First-principles data

Within r2SCAN, Vac_{Te}–Vac_{Te} in zinc blende CdTe (q = 0) (remark: such values missed their lab check, which had only other elements) is found to have a defect-induced change in the 3d binding energy of one cadmium atom 1.4 Å from the center of the defect (initial-state model, relative to the perfect crystal) of -0.19 eV, a mean initial-state Te 3d binding energy shift of 2 atoms at 3.2 Å from the defect centre, relative to the pristine crystal of -0.14 eV, a mean initial-state Cd 3d binding energy shift of 2 atoms at 3.8 Å from the defect centre, relative to the pristine crystal of -0.20 eV, a defect-induced change in the 3d binding energy of one cadmium atom 3.9 Å from the center of the defect (initial-state model, relative to the perfect crystal) of -0.14 eV, a mean initial-state Cd 3d binding energy shift of 2 atoms at 4.4 Å from the defect centre, relative to the pristine crystal of 0.35 eV and a mean initial-state Cd 3d binding energy shift of 2 atoms at 5.1 Å from the defect centre, relative to the pristine crystal of -0.10 eV.